Simulation summary

formula; space group; theory; result
PtPdAgAl; No. 99; M06-SX; "D(E) averaged from about 0.2 eV below to about 0.2 eV above EF 0.182 states/eV per atom; mean magnitude of the group velocity on the Fermi surface 13.80 10⁵ m/s"
ordered Sc0.25Al0.75N; No. 38; DFT (PBEsol); average volume per atom 11.8 A^3/atom